Computed values

monoclinic hafnium dioxide, complex of N at the O position and a Cu interstitial defect (N_O–Cu_i), charge +1, spin 1/2, on the O site with 3 Hf at a mean 2.08 Å, about C1 symmetry, nucleus: Cu with 1 N at 1.90 Å, 3 O at 1.94 to 1.95 Å and 2 Hf at 2.52 to 2.54 Å, part of the defect and with the most spin / PBEsol on HSE06 geometries (remark: transition-metal guests' couplings missed their lab check; much of the isotropic part may be the PAW potential's error; the orbital term is left out, and may be large) / copper-63 isotropic hyperfine parameter -94.1 MHz